First-principles data

monoclinic HfO2 in P21/c, Sn on Hf's site next to interstitial Cu, charge 0, spin 1/2, about C1 symmetry, nucleus: O with 2 Hf at 2.02 to 2.12 Å and 1 Sn at 2.17 Å, 2.17 Å from the atom with the most spin / HSE06 (remark: this charge is never the stable one) / isotropic ¹⁷O HFCC -93.1 MHz / ¹⁷O anisotropic hfi parameter (A∥ − a)/2 -13.2 MHz / ¹⁷O nuclear quadrupole coupling e²Qq/h -1.97 MHz / EFG asymmetry parameter η 0.47 / atomic spin population (Voronoi partitioning) 0.085 electrons / s-projected spin magnetization within the atom's PAW sphere 0.011 electrons
alpha-Al₂O₃ in No. 167, nearest-neighbor C_O–C_O pair, charge +1, spin 1/2, about C1 symmetry, nucleus: O with 4 Al at 1.84 to 1.98 Å, 3.74 Å from the atom with the most spin / r2SCAN on HSE06 geometries (remark: in a test radical the isotropic part was over 25% off the all-electron value) / isotropic ¹⁷O HFCC -18.9 MHz / ¹⁷O anisotropic hfi parameter (A∥ − a)/2 -3.43 MHz